Computed values

AlGa2In4P7 in R3m, No. 160, neutral Al on the Ga site (site 1 of 2), 42-atom cell, from the pure elements by DFT (LDA) (remark: doubtful: it includes the strain energy of another functional's geometry) → formation energy -0.47 eV
Pb2RbBr5 in I4/mcm, No. 140, neutral Pb vacancy, 32-atom cell, from the pure elements by N12 (remark: doubtful: it includes the strain energy of another functional's geometry) → formation energy 3.34 eV
Ru2Ca2O7 in Imma, No. 74, neutral Ca interstitial, 44-atom cell, from the pure elements by PET-OMat-S (machine-learned potential) → formation energy -2.66 eV
V2NbTa3C6 in P3m1, No. 156, neutral C vacancy (site 6 of 6), 48-atom cell, from the pure elements by r2SCAN+D3(BJ) → formation energy 0.18 eV
Al7Cu2Y2Ca in C2/m, No. 12, neutral C interstitial defect, 36-atom cell, from the pure elements by DFT (LDA) (remark: doubtful: it includes the strain energy of another functional's geometry) → formation energy 1.46 eV
La3Zn2Sn2 in Immm, neutral O interstitial, 35-atom cell, from the pure elements by DFT (PBEsol) → formation energy -4.85 eV
Sc2CoNiGa10 in P4/mmm, neutral Ga vacancy (next to 7 Ga, 2 Ni and 2 Sc), 28-atom cell, from the pure elements by r2SCAN+SOC → formation energy 0.92 eV
Sn2Ni in Fm-3m, No. 225, neutral Sn interstitial, 24-atom cell, Sn-rich by r2SCAN+SOC (remark: doubtful) → formation energy 4.32 eV
HfZnGa6 in P4/mmm, neutral Zn-on-Hf antisite, 32-atom cell, from the pure elements by DFT (PBEsol) → formation energy 2.07 eV
Ni3Ge in P63/mmc, neutral Ni vacancy, 24-atom cell, Ni-rich by DFT (PBEsol) → formation energy 1.02 eV
Pb8S3SeTe4 in R-3m, No. 166, neutral Te vacancy (site 1 of 2), 32-atom cell, from the pure elements by DFT (LDA) (remark: doubtful: it includes the strain energy of another functional's geometry) → formation energy 2.49 eV
Pd7La in Fm-3m, No. 225, neutral La vacancy, 32-atom cell, Pd-rich by hybrid DFT (HSE06) (remark: doubtful: it includes the strain energy of another functional's geometry) → formation energy 1.16 eV
SnAuSb in P3m1, No. 156, neutral Sb interstitial, 27-atom cell, from the pure elements by OFR2 (remark: doubtful: it includes the strain energy of another functional's geometry) → formation energy 0.43 eV
ZrMoSeTe3 in P3m1, neutral Te vacancy (site 3 of 3), 24-atom cell, from the pure elements by DFT (LDA) (remark: doubtful: it includes the strain energy of another functional's geometry) → formation energy 1.56 eV
MoWS3Te in Pm, No. 6, neutral Mo on the W site (next to 5 S and 1 Te), 24-atom cell, from the pure elements by r2SCAN+D3(BJ) → formation energy -0.31 eV
Ga3Zn8Sr3 in P-1, No. 2, neutral Zn vacancy (8-fold site), 28-atom cell, from the pure elements by vdW-DF-cx (remark: doubtful: it includes the strain energy of another functional's geometry) → formation energy 1.10 eV
Ga6InP3Sb4 in Cm, No. 8, neutral Sb on the Ga site (site 1 of 6), 42-atom cell, from the pure elements by DFT (r2SCAN) → formation energy 1.69 eV
Ni3PtCo2Fe2 in Pmm2, No. 25, neutral Pt vacancy, 32-atom cell, from the pure elements by DFT (r2SCAN) → formation energy 2.45 eV
Zn3Cd5S7Se in P3m1, No. 156, neutral Se on the S site (site 7 of 7), 48-atom cell, from the pure elements by DFT (r2SCAN) → formation energy 0.16 eV
Ni4Sr3Sb4 in I-42m, No. 121, neutral Ni on the Sb site, 33-atom cell, from the pure elements by hybrid DFT (HSE06) (remark: doubtful: it includes the strain energy of another functional's geometry) → formation energy 2.65 eV
AlIn3As4 in P3m1, No. 156, neutral As on the Al site, 32-atom cell, from the pure elements by optB86b-vdW (remark: doubtful: it includes the strain energy of another functional's geometry) → formation energy 1.82 eV
Al10MgO16 in R3m, No. 160, neutral Mg on the Al site (site 3 of 6), 27-atom cell, from the pure elements by OFR2 → formation energy 2.66 eV
Y6C3Se2 in C2/m, neutral B interstitial, 33-atom cell, from the pure elements by hybrid DFT (HSE06) (remark: doubtful: it includes the strain energy of another functional's geometry) → formation energy 1.18 eV
Ag5Y in F-43m, No. 216, neutral Ag on the Y site, 24-atom cell, Ag-rich by PET-MAD-S 1.6 (machine-learned potential) → formation energy 0.90 eV